DFT results

* the gas-phase dissociative ionization e⁻ + AsMe2 → AsMe + CH3⁺ + 2 e⁻: r²SCAN-D4//ωB97X-D3(BJ) (remark: not checked against measurements) thermochemical threshold Eth(0 K) 12.54 eV
* gas-phase dissociative electron attachment e⁻ + i-C3F7CN → CF3CF(CF2)CN + F⁻, parent molecule: heptafluoroisobutyronitrile: PBE0-D3(BJ)//ωB97X-D3(BJ) (remark: not checked against measurements) thermochemical threshold Eth(0 K) 1.89 eV
* gas-phase dissociative electron attachment e⁻ + n-C3F7 → C3F6 + F⁻, parent molecule: heptafluoropropyl radical: PBE0-D3(BJ)//ωB97X-D3(BJ) (remark: not checked against measurements) thermochemical threshold Eth(0 K) -0.67 eV
* gas-phase electron-impact dissociative ionization GeHI3 + e⁻ → I⁺ + GeHI2 + 2e⁻: B2GP-PLYP-D3(BJ)//ωB97X-D3(BJ) (remark: not checked against measurements) thermochemical threshold Eth(0 K) 12.83 eV